When triclinic SnGeSi2O8 in P1 is calculated with PBE+D3(BJ), the energy of mixing from SnSiO4 and GeSiO4 in the C2 structure is -5.129 meV/atom.